Simulation summary

DFT-r2SCAN run on InAlP2 in I-42d finished: band edge's slope at 300 K (valence edge at a fixed lattice) = 0.17 meV/K, band edge's zero point shift (valence edge at a fixed lattice) = 41 meV, band edge's shift at 300 K (valence edge at a fixed lattice) = 75 meV
DFT-r2SCAN run on trigonal ZnPdTeO₆ in P3̄1c finished: isochoric specific heat at 298 K = 0.412 J/(g K)
r2SCAN+rVV10 run on rhombohedral As₂Te₂S in R3̄m finished: energy above hull = 31 meV/atom, cohesive energy = 2.88 eV/atom, density = 5.66 g/cm³, formation energy with spin-orbit coupling = -0.034 eV/atom
r2SCAN+rVV10 run on C22H12MnO8 in P-1 (remark: without LO-TO splitting) finished: highest zone-center phonon frequency = 3205 cm-1
DFT-r2SCAN run on tetragonal Ta₂Si in I4/mcm, evaluated at temperature T = 300 K (remark: metallic, and in good metals electrons carry most of the heat; the lattice part leaves out scattering by electrons, so may be too high) finished: electronic thermal conductivity by Wiedemann Franz at 300 K = 21 W/(m K), lattice thermal conductivity = 48 W/(m K), isotopically pure lattice thermal conductivity = 49 W/(m K), lattice thermal conductivity in 100 nm grains = 21 W/(m K), lattice thermal diffusivity = 21 mm²/s, isochoric heat capacity = 2.31 MJ/(m³ K), heat capacity weighted anharmonic linewidth percent of frequency = 0.18
DFT-r2SCAN run on orthorhombic LaZn₂ in Imma finished: resistivity at 300 K (a) = 80 μΩ cm, resistivity at 300 K (b) = 85 μΩ cm, resistivity at 300 K (c) = 83 μΩ cm
r2SCAN+U run on triclinic AgNi₂TeO₆ in P1, evaluated at temperature T = 300 K finished: frequency below which heat is carried in 100 nm grains (50%) = 73 cm-1, frequency below which heat is carried in 100 nm grains (90%) = 153 cm-1
DFT-r2SCAN run on orthorhombic Mg₂ScO₂(BO₃) in Pbam finished: highest polar longitudinal frequency = 1352 cm-1